formula, space group, functional, shear modulus [GPa], Young's modulus [GPa], measured
W₅Al, No. 65, r²SCAN, 120, 313, -
Zr₃Sn₄Sb₂, No. 21, r²SCAN, 65, 159, -
Mg2SiO4, Fd-3m, r2SCAN+U, 129, 316, "shear modulus = 119 GPa (γ, ringwoodite, spinel, single crystal, 298 K); Mg2SiO4 (orthorhombic, Pnma): Young's modulus = 201 GPa (293 K, polycrystal average from single-crystal data)"
CrB-type MnB, -, r²SCAN, 197, 470, -